First-principles data

Q: What does rev-vdW-DF2 give for SiCl4 on 1 ML fcc-site H preadsorbed on Co(0001) (not dissociated, surface concentration 1.19E14 cm-2) (remark: not checked against measurements)?
A: The E_slab+ads − E_slab − E_ads,free is -0.37 eV.

Q: What does HSE06-D3//r²SCAN+rVV10 give for TiCl4 adsorbed on chlorinated m-HfO2(-111) (2.3 nm⁻² terminal Cl, 6.9 nm⁻² bridging Cl) (not dissociated, surface concentration 0.76E14 cm-2) (remark: not checked against measurements)?
A: The E_slab+ads − E_slab − E_ads,free is -0.58 eV.

Q: What does rev-vdW-DF2 give for SiBr3I adsorbed on Si-terminated ZrSi2(021) (axes c < a < b) (remark: this method missed its lab check)?
A: The chemisorption or physisorption energy (negative if bound) is -0.77 eV and the formation energy referenced to gas-phase HBr, SiH4, HI and H2 is -3.68 eV.

Q: What does HSE06-D3//r²SCAN+rVV10 give for H2S/β-Si3N4(10-10) (clean surface) (not dissociated, surface concentration 0.76E14 cm-2) (remark: not checked against measurements)?
A: The E_slab+ads − E_slab − E_ads,free is -1.25 eV.

Task: estimate the HSE06-D3//r²SCAN+rVV10 result for adsorbed HfI4 on amorphous Al2O3 at an OH coverage of 7.2 groups per nm² (not dissociated, surface concentration 0.90E14 cm-2) (remark: not checked against measurements; one small patch, and a learned potential made the glass; the surface is metastable, as it has a lower form; a bond of the surface opens).
Answer: E_slab+ads − E_slab − E_ads,free -2.81 eV

Task: estimate the RPBE//rev-vdW-DF2 result for atomic F adsorbed on Ru(0001) precovered with 5.9 N per nm² (1.02 nm² cell) (remark: the same calculation in rev-vdW-DF2 missed its lab check on clean surfaces).
Answer: chemisorption or physisorption energy (negative if bound) -3.50 eV and change in adsorption energy relative to the clean surface (positive = weaker binding) 0.24 eV

Task: estimate the r²SCAN+rVV10 result for SiCl4 on 2×1-reconstructed Si0.5Ge0.5(100) with both atoms of each dimer capped by one H (not dissociated, surface concentration 0.82E14 cm-2) (remark: not checked against measurements; one random arrangement of the alloy).
Answer: E_slab+ads − E_slab − E_ads,free -0.32 eV

Task: estimate the RPBE-D3//r²SCAN+rVV10 result for CF3COOH adsorbed on amorphous SiO2 (OSiMe3: 2.1 nm⁻², OH: 2.1 nm⁻²) (not dissociated, surface concentration 0.69E14 cm-2) (remark: not checked against measurements; one small patch, and a learned potential made the glass; the surface is metastable, as it has a lower form; at best metastable, as a reacted form is lower in r2SCAN+rVV10).
Answer: E_slab+ads − E_slab − E_ads,free -0.60 eV